Simulation summary

At the PBEsol level, a (110)-oriented surface of Ni<sub>4</sub>PdPt<sub>3</sub> (space group P4mm) (t<sub>film</sub> = 3.8 Å) shows an electronic DOS in a window of about ±0.2 eV centered on the Fermi energy of 1.689 states/eV per atom, a near-E<sub>F</sub> spin polarization of -47.78 % and a maximum local spin moment of 0.842 μ_B.
According to PET-MAD-S 1.6 (machine-learned potential), Ba3Pd7In2 (space group C2/m) has a formation energy from the elements of -0.65 eV per atom.